DFT results

Formula  Symmetry  System  Method  Remark  Result
BaCuAs  I4₁md  Sb(As), 1 in 10  DFT-HSE06  -  substitution energy 0.27 eV
La2Pt3PdSn2  P3m1  neutral Pd vacancy, 32-atom cell  DFT-PBEsol  -  density of states within about 0.4 eV of the Fermi level 0.605 states/eV per atom
HgPb2Br4  C2/m  -  DFT-PBEsol  -  hole mass (harmonic mean over directions) 0.319 m_e; shear modulus (Hill average) 4.67 GPa; Young's modulus (Hill average) 12.14 GPa; Poisson's ratio (Hill average) 0.300; longitudinal speed of sound in a polycrystal 1.643 km/s
NbSi₄C₅  I4̄m2  V(Si)⁰ (site 2 of 2), 50-atom cell, from the pure elements  DFT-r2SCAN  -  formation energy 3.97 eV
YPd₃Au₄  Immm  (010)-oriented surface, 10.3 Å film  DFT-PBEsol  -  density of states within about 0.2 eV of the Fermi level 0.358 states/eV per atom
Au2In3Sn  P-4m2  neutral In vacancy (site 3 of 3), 24-atom cell  DFT-PBEsol  -  density of states within about 0.4 eV of the Fermi level 0.345 states/eV per atom
Y2AgNi3Ge4  C222  -  DFT (LDA)  -  density of states within about 0.4 eV of the Fermi level 0.497 states/eV per atom
NaLuRuH₆  F4̄3m  -  mBJ  -  calculated widest gap near the Fermi level 3.367 eV; calculated gap between filled and empty levels 3.367 eV
Ti₃Ni₄  R3̄  -  r²SCAN+SOC  -  density of states within about 0.4 eV of the Fermi level 0.781 states/eV per atom
Co₂Pt₂Ni₃  C2/m  -  DFT-PBEsol  -  lattice constant a 4.508 Å; lattice constant b 2.607 Å; lattice constant c 14.48 Å; density 13.43 g/cm³; mean distance to the nearest neighbour 2.487 Å; mean distance from Co to its 12 nearest neighbours 2.570 Å
MnGaSn  I4/mmm  (001)-oriented surface, 6.1 Å film  DFT-PBEsol  -  surface energy 0.96 J/m2
MoIr₂Rh  Cmcm  Cu(Rh), 1 in 8  MACE-MPA-0 (machine-learned potential)  -  substitution energy 0.96 eV
LaNiSb  P6₃/mmc  -  MACE-MPA-0 (machine-learned potential)  -  volume 24.0 Å³/atom
VPt₄S₃Se₇  Cm  -  rVV10  -  formation energy -0.41 eV/atom
HfZr5Ru4  P4/mmm  (110) surface, 9.1 Å film  TASK  -  density of states within about 0.2 eV of the Fermi level 0.606 states/eV per atom
CoPdNi  C2/m  (100)-oriented surface, 5.3 Å film  r²SCAN+rVV10  -  net magnetic moment 1.08 μB/atom
Ti₂VS₃  P6₃22  -  PET-OMat-S (machine-learned potential)  -  bulk modulus 128 GPa
IrRh₃  Pmmm  Rh(Ir)⁰, 32-atom cell  DFT-r2SCAN  -  mean outward shift of the defect site's first shell of neighbours 0.004 Å; largest shift of a host atom 0.006 Å
SrLaAg₂Ge₂  P3̄m1  V(Sr)⁰, 24-atom cell  r²SCAN+SOC  -  density of states within about 0.4 eV of the Fermi level 0.685 states/eV per atom
YZrZn₂  -  (110) surface slab, about 7 Å thick (on the ordered crystal's own axes)  DFT-PBEsol  -  lattice constant a 4.810 Å; lattice constant b 6.795 Å; mean distance to the nearest neighbour 2.847 Å; height between the outermost atoms 5.281 Å
WMo₂Se₃Te₃  -  Se(Te)⁰ (next to 2 Mo and 1 W) in a sheet, 27-atom cell  r²SCAN+rVV10  doubtful  electron affinity 3.73 eV
Cr₃Co  Pm3̄n  V(Cr)⁰, 32-atom cell, Cr-rich  DFT-PBEsol  -  formation energy 2.57 eV
Zr6NO2  Pnnm  (001) surface, 4.9 Å film  vdW-DF2  -  work function 3.49 eV
Sc6RuP2  P-62m  -  DFT-PBEsol  -  elastic constant C33 132.9 GPa; elastic constant C44 68.77 GPa; Poisson's ratio (Hill average) 0.301; longitudinal speed of sound in a polycrystal 6.012 km/s; transverse speed of sound in a polycrystal 3.208 km/s; elastic Debye temperature 402.9 K
HfZr₂Zn₃  P4/mmm  (110)-oriented surface, 9.3 Å film  DFT-HSE06  doubtful: it includes the strain energy of another functional's geometry  surface energy 1.91 J/m2
Sc₂SnO₂  I4/mmm  (100)-oriented surface, 3.6 Å film  SG4  -  density of states within about 0.2 eV of the Fermi level 0.775 states/eV per atom
HfCoAl  P6̄2m  (101̄0)-oriented surface, 5.9 Å film  BLYP  doubtful: it includes the strain energy of another functional's geometry  surface energy 1.69 J/m2
VIr₃  Pm3̄m  Ti(Ir), 1 in 24  DFT-r2SCAN  -  lattice constant a 3.815 Å; mean distance from the doped site to its 12 nearest neighbours 2.720 Å; change in volume per atom 0.424 %
Ti₂Ni₃CuAl₂  P3m1  Ag(Ni) (next to 3 Al, 1 Cu, 3 Ni and 4 Ti), 1 in 12  DFT (LDA)  doubtful: it includes the strain energy of another functional's geometry  substitution energy 1.44 eV
MnFe₃Co  Cmmm  (100)-oriented surface, 7.9 Å film  HISS  doubtful: the cells may be in different spin or electronic states, so their differences needn't come from the stated change  density of states within about 0.2 eV of the Fermi level 0.143 states/eV per atom; spin polarisation near the Fermi level 47.93 %
Y₆PtIn₂  P6̄2m  Hf(Y) (14-fold site), 1 in 18  DFT-r2SCAN  -  density of states within about 0.4 eV of the Fermi level 1.186 states/eV per atom
TiSnPt₂Se₈  P1̄  Cl(Se) (site 4 of 4), 1 in 16  PET-OMAD-S (machine-learned potential)  doubtful: it includes the strain energy of another functional's geometry  substitution energy -0.86 eV